Simulation summary

Within MACE-MPA-0 (machine-learned potential), trigonal NbSeS (P-3m1, no. 164) (ordered, space group P-3m1, 38% unlike pairs) (remark: doubtful: it includes the strain energy of another functional's geometry) is found to have an energy relative to the P-3m1 ordering with 25% unlike pairs of -5.597 meV/atom.